Formula, Symmetry, System, lab value, Method, Remark, Result
Al3P2As, "P3m1, No. 156", -, -, r2SCAN+D3(BJ)-ATM, -, harmonic average of the effective mass of holes over crystal directions 0.337 mₑ; Voigt–Reuss–Hill shear modulus 49.48 GPa; aggregate Young's modulus Y (VRH) 124.9 GPa; C11 163.1 GPa; C12 54.86 GPa
Zn2SnGeO6, "R3, No. 146", "biaxial ε_∥ = +1.5%, (10-10) plane", -, revPBE+D3(BJ), -, computed E_g^dir 1.109 eV
ZrTe2I2, -, "two-dimensional structure, at the lattice parameters of ThTe2I2", -, HSE06, -, valence band maximum below the vacuum level 5.81 eV
Hf-Zr-Au-Ag compound HfZr5Au2Ag, "Fmm2, No. 42", "biaxial ε_∥ = +1.5%, (001) plane", -, GGA-PBEsol, -, "average DOS within approximately ±0.2 eV of the Fermi level 0.584 states/eV per atom; E(ε) − E(0) 2.271 meV atom⁻¹; average in-plane normal stress (+ tensile, − compressive) 1.366 GPa"
zinc tin oxide Zn2Sn3O8, "C2/m, No. 12", P = 4.5 GPa, -, GGA-PBEsol, -, longest Sn–neighbour distance in the first coordination sphere 2.111 Å; relative volume change -3.421 %
Sn2ZrTiO6, P4mm, -, -, GGA-PBEsol, -, average volume per atom 13.4 Å³/atom
NaSnP, P63mc, -, -, LDA, -, heat of formation -0.32 eV/atom
WPBr, "P-6m2, No. 187", -, -, rev-vdW-DF2, -, average DOS within approximately ±0.2 eV of the Fermi level 0.890 states/eV per atom
BiSbTe3, "P2/m, No. 10", +1% axial strain in the [010] direction, -, vdW-DF-cx, -, tension-positive uniaxial stress 0.410 GPa
NbSiC2, "P3m1, No. 156", -, -, AM05, -, heat of formation 0.05 eV/atom
silver lutetium oxide AgLuO2, "R-3m, No. 166", -, -, GGA-PBE, -, computed E_g^dir 1.522 eV
InGaAl2O6, Cm, -3% uniaxial strain along [100], -, GGA-PBE, -, cell length a 11.88 Å; lattice constant b 3.057 Å; unit cell dimension c 6.181 Å; D_calc 5.133 g/cc; mean nearest-neighbour (NN) spacing 1.892 Å; smallest first-neighbour distance of gallium 1.880 Å
zirconium sulfide ZrS2, "P4_2/nmc, No. 137", -, "ZrS2 (hexagonal, P-3m1): formation enthalpy -577.4 kJ/mol (298 K)", SCAN, doubtful: it includes the strain energy of another functional's geometry, heat of formation -1.58 eV/atom
clinopyroxene MgGeO3, C2/c, at 6 GPa, -, GGA-PBE, -, harmonic average of the effective mass of holes over crystal directions 2.004 mₑ
B1 RbBr, -, "uniaxial strain ∥ [001]: -3%, transverse dimensions constant", -, LDA, -, conduction-band effective mass 0.35 mₑ
Ga5P2As2Sb, "Imm2, No. 44", -, -, GGA-PBEsol, without LO-TO splitting, maximum zone-center phonon frequency (no LO-TO splitting) 345 cm^-1